We ran r2SCAN meta-GGA on Pb16Zn4Ti3GeNb8O48 (space group Cm) and found that its formation energy is -2.15 eV/atom.